amorphous SiO$_{2}$ with 4.1 F/nm², etch step (*O)2SiF2 + Cl(g) → (*O)SiClF2 + *O• (Cl• breaking the Si-O back bond, from the Si side; once the site has reacted with 1 HF), bonded neighbors of one Si in the initial state: F (1.56 Å), F (1.57 Å), O (1.60 Å), O (1.60 Å), lateral cell area 1.45 nm² by rev-vdW-DF2//r²SCAN+rVV10 (remark: r2SCAN+rVV10 missed its lab check on barriers; one patch of a glass that a learned potential made; one site of one small amorphous model; semilocal DFT tends to lower or remove radicals' barriers; the surface is metastable, as it has a lower form) -> activation barrier (from the adsorbed state) 1.20 eV, overall barrier (largest rise from any state to a later one) 1.23 eV
Ge(110) with a single hydrogen atom chemisorbed on each first-layer germanium atom, etch step (*Ge)(*GeH)2GeH + NH3(g) → (*GeH)2GeH(NH2) + *GeH (NH3 breaking the Ge-Ge back bond), lateral cell size: 1.36 nm² by r²SCAN+rVV10 (remark: this method missed its lab check on barriers) -> activation barrier (from the adsorbed state) 1.37 eV, transition-state energy (relative to the separated reactants) 1.20 eV, reverse barrier 0.34 eV, overall barrier (largest rise from any state to a later one) 1.37 eV
(2×1) dimer reconstruction of silicon (100) bearing one chemisorbed hydrogen atom on each dimer atom, reaction Si-H* + Al(acac)3 → Si-Al(acac)2* + Hacac (ligand exchange on a hydrogen-ended surface), computational cell spanning 1.18 nm^2 by r²SCAN+rVV10 (remark: not checked against measurements; crowded by its periodic images) -> activation barrier (from the adsorbed state) 2.44 eV, transition-state energy (relative to the separated reactants) 1.76 eV, reverse barrier (from the adsorbed products) 0.21 eV